First-principles data

| formula | space group | functional | result |
|---|---|---|---|
| HoCrB₄ (holmium chromium boride) | Pbam, No. 55 | r2SCAN meta-GGA | plasma frequency 0.76 eV; rms Fermi velocity 2.41 ×10⁵ m/s; resistivity times mean free path 216 ×10⁻¹⁶ Ω m²; lowest plasma frequency 0.63 eV; highest plasma frequency 0.81 eV; resistivity times mean free path along best axis 184 ×10⁻¹⁶ Ω m² |
| Ra₄AcMn₃O₁₂ (radium actinium manganese oxide) | R-3m, No. 166 | r2SCAN+U | plasma frequency 0.74 eV; rms Fermi velocity 0.85 ×10⁵ m/s; resistivity times mean free path 85.2 ×10⁻¹⁶ Ω m²; lowest plasma frequency 0.53 eV; highest plasma frequency 0.82 eV; resistivity times mean free path along best axis 70.0 ×10⁻¹⁶ Ω m² |
| intermetallic CaCu₃Al₂ | P6/mmm, No. 191 | r2SCAN meta-GGA | plasma frequency 5.63 eV; rms Fermi velocity 7.53 ×10⁵ m/s; resistivity times mean free path 12.7 ×10⁻¹⁶ Ω m²; lowest plasma frequency 4.99 eV; highest plasma frequency 6.75 eV; resistivity times mean free path along best axis 10.1 ×10⁻¹⁶ Ω m² |
| intermetallic Ag₈Au₂Zn | C2/m, No. 12 | r2SCAN meta-GGA | plasma frequency 7.59 eV; rms Fermi velocity 12.1 ×10⁵ m/s; resistivity times mean free path 10.8 ×10⁻¹⁶ Ω m²; lowest plasma frequency 7.39 eV; highest plasma frequency 7.74 eV; resistivity times mean free path along best axis 10.5 ×10⁻¹⁶ Ω m² |
| intermetallic Hf₄Zn₃Ga | Pmmm, No. 47 | r2SCAN meta-GGA | plasma frequency 3.33 eV; rms Fermi velocity 3.87 ×10⁵ m/s; resistivity times mean free path 18.3 ×10⁻¹⁶ Ω m²; lowest plasma frequency 2.89 eV; highest plasma frequency 3.62 eV; resistivity times mean free path along best axis 15.2 ×10⁻¹⁶ Ω m² |
| intermetallic Ti₅PdZn₆ | Immm, No. 71 | r2SCAN meta-GGA | plasma frequency 2.80 eV; rms Fermi velocity 2.95 ×10⁵ m/s; resistivity times mean free path 19.4 ×10⁻¹⁶ Ω m²; lowest plasma frequency 1.97 eV; highest plasma frequency 3.87 eV; resistivity times mean free path along best axis 10.1 ×10⁻¹⁶ Ω m² |
| Pd₈AgAs₂ (palladium silver arsenide) | C2/m, No. 12 | r2SCAN meta-GGA | plasma frequency 3.88 eV; rms Fermi velocity 4.73 ×10⁵ m/s; resistivity times mean free path 16.7 ×10⁻¹⁶ Ω m²; lowest plasma frequency 3.72 eV; highest plasma frequency 4.16 eV; resistivity times mean free path along best axis 14.8 ×10⁻¹⁶ Ω m² |
| intermetallic CaLa₂Au | P4mm, No. 99 | r2SCAN meta-GGA | plasma frequency 2.58 eV; rms Fermi velocity 3.02 ×10⁵ m/s; resistivity times mean free path 24.6 ×10⁻¹⁶ Ω m²; lowest plasma frequency 2.11 eV; highest plasma frequency 2.78 eV; resistivity times mean free path along best axis 21.5 ×10⁻¹⁶ Ω m² |
| YSc3Se4 | Cmmm | r2SCAN meta-GGA | plasma frequency 5.52 eV; rms Fermi velocity 6.50 ×10⁵ m/s; resistivity times mean free path 11.0 ×10⁻¹⁶ Ω m²; lowest plasma frequency 5.50 eV; highest plasma frequency 5.56 eV; resistivity times mean free path along best axis 10.8 ×10⁻¹⁶ Ω m² |
| Y₄Zn₅Ge₆ (yttrium zinc germanide) | Cmc2₁, No. 36 | r2SCAN meta-GGA | plasma frequency 1.32 eV; rms Fermi velocity 4.07 ×10⁵ m/s; resistivity times mean free path 125 ×10⁻¹⁶ Ω m²; lowest plasma frequency 0.96 eV; highest plasma frequency 1.57 eV; resistivity times mean free path along best axis 92.4 ×10⁻¹⁶ Ω m² |
| intermetallic Ba₅NiAu | C2/c, No. 15 | r2SCAN meta-GGA | plasma frequency 1.36 eV; rms Fermi velocity 2.49 ×10⁵ m/s; resistivity times mean free path 69.4 ×10⁻¹⁶ Ω m²; lowest plasma frequency 1.21 eV; highest plasma frequency 1.50 eV; resistivity times mean free path along best axis 58.6 ×10⁻¹⁶ Ω m² |
| intermetallic Lu₂RuRh | Fm-3m, No. 225 | r2SCAN meta-GGA | plasma frequency 6.30 eV; rms Fermi velocity 7.97 ×10⁵ m/s; resistivity times mean free path 10.1 ×10⁻¹⁶ Ω m² |
| intermetallic Cu₈AgAl₄ | Pmm2, No. 25 | r2SCAN meta-GGA | plasma frequency 5.59 eV; rms Fermi velocity 8.15 ×10⁵ m/s; resistivity times mean free path 13.7 ×10⁻¹⁶ Ω m²; lowest plasma frequency 3.90 eV; highest plasma frequency 6.81 eV; resistivity times mean free path along best axis 9.98 ×10⁻¹⁶ Ω m² |
| Cu₂ZnO₄ (copper zinc oxide) | R3m, No. 160 | r2SCAN meta-GGA | plasma frequency 1.40 eV; rms Fermi velocity 1.30 ×10⁵ m/s; resistivity times mean free path 36.6 ×10⁻¹⁶ Ω m²; lowest plasma frequency 0.30 eV; highest plasma frequency 1.71 eV; resistivity times mean free path along best axis 24.9 ×10⁻¹⁶ Ω m² |
| Pt5Cu2Al | Pbam | r2SCAN meta-GGA | plasma frequency 3.94 eV; rms Fermi velocity 3.90 ×10⁵ m/s; resistivity times mean free path 14.0 ×10⁻¹⁶ Ω m²; lowest plasma frequency 3.29 eV; highest plasma frequency 4.35 eV; resistivity times mean free path along best axis 11.6 ×10⁻¹⁶ Ω m² |
| intermetallic Sr₂PtZn₇ | P-4m2, No. 115 | r2SCAN meta-GGA | plasma frequency 5.29 eV; rms Fermi velocity 6.79 ×10⁵ m/s; resistivity times mean free path 12.6 ×10⁻¹⁶ Ω m²; lowest plasma frequency 4.00 eV; highest plasma frequency 5.83 eV; resistivity times mean free path along best axis 10.4 ×10⁻¹⁶ Ω m² |